{"formula": "Co1 K1 Ni2 O6", "sg": "C2/m, #12", "xc": "r2SCAN+U", "net moment [μB/atom]": 0.0}
{"formula": "Ba1 Bi4 K1 O12 Sr2", "sg": "P1, #1", "xc": "r2SCAN", "net moment [μB/atom]": 0.0}
{"formula": "Nb3 O6 Y1", "sg": "P63/mcm, #193", "xc": "r2SCAN", "shear modulus [GPa]": 111, "Young's modulus [GPa]": 274}
{"formula": "As6 Cs3 P1", "sg": "P41, #76", "xc": "r2SCAN+rVV10", "change of the mean refractive index with pressure [10⁻³ per GPa]": 92.80, "largest stress-optic coefficient [per TPa]": 92.73, "largest acousto-optic figure of merit for longitudinal sound [10⁻¹⁵ s³/kg]": 269.80, "largest Brillouin figure n⁷p²/ρv [10⁻⁹ m² s/kg]": 1505.7}